Computed values

- Cd3BeS2Se2 (space group R3m), -0.5% biaxial strain in the (10-10) plane: RS-DDH calculated band gap E_g 2.02 eV
- LiBrF4 (space group I-4): RS-DDH calculated band gap E_g 7.67 eV
- In4SSe3Te2 (space group R3m): HISS calculated band gap E_g 0.00 eV
- Sn2AgMgSr (space group I-4m2), +3% uniaxial strain along [001], other dimensions held: OFR2 calculated band gap E_g 0.00 eV
- Cu2CaSr3 (space group P4/mmm): BEEF-vdW calculated band gap E_g 0.00 eV
- scheelite-type BaMoO4 (space group I41/a): MS-PBEl calculated band gap E_g 4.32 eV; vs expt.: optical gap 4.5 eV (scheelite, powder, ball-milled 5 h at 500 rpm, crystallite size 24 nm, UV-Vis absorption)
- BiMgPbH (space group P4/nmm), on the lattice of BaMgBiH: vdW-DF3-opt1 calculated band gap E_g 0.00 eV
- Bi2ZnCaBa (space group Cmc21), +1% biaxial strain in the (001) plane: HSE12 calculated band gap E_g 0.55 eV
- Al2SSe2 (space group Cm), on the lattice of Ga2SSe2: DFT-PBEsol calculated band gap E_g 1.21 eV
- CsRbLi2Hg2Te4 (space group Cmm2): hybrid DFT (HSE06) calculated band gap E_g 2.37 eV
- NbSe2 (space group P63/mmc), on the lattice of CuSe2: DFT-PBEsol calculated band gap E_g 0.00 eV; vs expt.: unstrained NbSe2 (2H, P63/mmc): band gap 0 eV (a metal, no gap)
- CdSnO3 (space group P21/m), -2.25% uniaxial strain along [010]: r²SCAN-L calculated band gap E_g 0.99 eV; vs expt.: unstrained CdSnO3 (perovskite): band gap 3.0 eV
- Al2Ga5P3Sb4 (space group R3m), at 4.5 GPa: hybrid DFT (HSE06) calculated band gap E_g 0.26 eV
- Pb3Zn3Se5Te (space group P3m1): GW (G₀W₀@r²SCAN) calculated band gap E_g 1.02 eV
- SnCuYSe2S (space group Cc): B3LYP calculated band gap E_g 2.48 eV
- PbZnP2 (space group P-4m2): LC-ωPBE (remark: doubtful) calculated band gap E_g 4.40 eV
- Mg2BaGe2 (space group I4/mmm), on the lattice of BaMg2Au2: hybrid DFT (HSE06) calculated band gap E_g 0.00 eV
- Al2CO (space group I-42d), -2% uniaxial strain along [100]: mBEEF calculated band gap E_g 2.45 eV
- AgAlTe2 (space group P3m1): hybrid DFT (HSE06) calculated band gap E_g 0.54 eV; vs expt.: AgAlTe2 (I-42d): band gap 2.27 eV
- Al4Ag2MoNb (space group P-4m2), on the lattice of NbMoCu2Al4: HSE12s calculated band gap E_g 0.00 eV
- TaLu2LiO6 (space group P21/c): hybrid DFT (HSE06) calculated band gap E_g 5.85 eV
- Ta2SrO6 (space group P4/mmm): DFT (LDA) calculated band gap E_g 2.08 eV; vs expt.: Ta2SrO6 (orthorhombic, Pnma): band gap 4.4 eV
- AlSc2N3 (space group P-3m1), -0.5% biaxial strain in the (0001) plane: DFT (LDA) calculated band gap E_g 0.29 eV
- Al3Ni4Nb2Ge3 (space group I4/mmm), at 10 GPa: HISS calculated band gap E_g 0.00 eV